Calculated properties

Nb3MoCo4Si4 (space group Pm, monoclinic) by r²SCAN → Nb–neighbour distance averaged over the 11 closest atoms 2.727 angstrom, Mo–neighbour distance averaged over the 11 closest atoms 2.713 angstrom
Ru5PdGa6(0 0 1) (space group Immm, orthorhombic), t_film = 12.7 Å by HSE12s → calculated electronic band gap 0.0 eV
TiS3 (space group P21/m, monoclinic), Ge_S (site 2 of 3), on 1 of 24 sublattice sites by r2SCAN+D3(BJ) (remark: doubtful) → maximum local spin moment 0.271 Bohr magnetons
MgPbSe2(11-20) (space group R3m, rhombohedral), t_film = 8.0 Å by r²SCAN → VBM depth below vacuum 5.0 eV
ZrNiGe(1 0 0) (space group P4/nmm, tetragonal), t_film = 13.3 Å by HSE → E_vac − E_F 4.0 eV
ordered Cd0.75Zn0.25S0.75Se0.25(0 1 0) (space group Cm, monoclinic), t_film = 10.2 Å by HISS (remark: doubtful: it includes the strain energy of another functional's geometry) → surface energy per unit area 0.4 J m-2
Ga3BP4 (space group Amm2) by r²SCAN → mass per unit volume 3.766 g/cm^3, average nearest-neighbor distance 2.183 angstrom, lattice parameter a 3.676 angstrom, lattice parameter b 9.228 angstrom, unit cell dimension c 8.937 angstrom, Ga–neighbour distance averaged over the 4 closest atoms 2.336 angstrom
ordered ScSe0.5S0.5(11-20) (space group P63/mmc, hexagonal), t_film = 9.2 Å by r²SCAN → E_vac − E_F 2.9 eV
ScHf2Si2 (space group P4/mbm), Al substituting for Si, 1 in 12 by r2SCAN+SOC → electronic density of states near the Fermi level (within about 0.4 eV) 0.754 states/eV per atom
ordered Ta0.4375Nb0.5625 (space group Pm-3m, cubic) by GGA-PBEsol → electronic density of states near the Fermi level (within about 0.4 eV) 1.391 states/eV per atom
CdZn4SeTe4 (space group Imm2) by r²SCAN → ΔE_f -0.6 eV per atom
Co3GaC (space group Pm-3m, cubic) by HSEsol → electronic density of states near the Fermi level (within about 0.4 eV) 0.335 states/eV per atom
Au3Ag5In4 (space group P3m1, trigonal), neutral In_Ag (next to 12 Ag), 48-atom simulation cell, with respect to the elemental phases by r2SCAN+SOC (remark: doubtful: it includes the strain energy of another functional's geometry) → defect formation enthalpy ΔH_f -0.4 eV
Heusler MgNi2Sb(1 1 0), t_film = 6.5 Å by DFT-LDA → electronic density of states near the Fermi level (within about 0.2 eV) 0.741 states/eV per atom
CoAsS(0 1 0) (space group Pca21, orthorhombic), t_film = 16.5 Å by DFT-LDA → electron affinity (EA) 4.8 eV
TaNb2VN4(11-20) (space group P3m1, trigonal), t_film = 7.2 Å by GGA-PBEsol → E_vac − E_F 4.2 eV
Au6AgIn2Sb (space group Cm, monoclinic), Pb_In (10-fold site), on 1 of 6 sublattice sites by GGA-PBEsol → substitution energy E_sub 0.5 eV
BaCu2HfSe4(0 0 1) (space group I222, orthorhombic), t_film = 4.2 Å by HISS → VBM depth below vacuum 6.3 eV
Ag4CuIn(1 1 0) (space group P4/mmm, tetragonal), t_film = 8.4 Å by HISS → E_vac − E_F 4.2 eV
Sc2GeTe4(0 0 1) (space group P-1, triclinic), t_film = 6.4 Å by r²SCAN → surface energy per unit area 0.6 J m-2
Ti3AlC (space group Cmcm, orthorhombic), neutral V_Al, 30-atom simulation cell, with respect to the elemental phases by GGA-PBEsol → defect formation enthalpy ΔH_f 2.9 eV
AgCu3(11-20) (space group R-3m, rhombohedral), t_film = 5.3 Å by EAM (force field) → surface energy per unit area 1.2 J m-2
Co2AgCu2Al5(0 1 0) (space group Cm, monoclinic), t_film = 6.0 Å by HSE12s (remark: doubtful: it includes the strain energy of another functional's geometry) → surface energy per unit area 1.5 J m-2
MgV2O4 (space group P3m1, trigonal), Mn_V (site 6 of 6), on 1 of 12 sublattice sites by GGA-PBEsol → substitution energy E_sub 0.7 eV